Sc₃MgIr₄ [Im-3m] by DFT-r2SCAN -> E_form -0.97 eV per atom
Nb₂V₂O₅ [C2/m] by r2SCAN+U -> E_form -2.38 eV per atom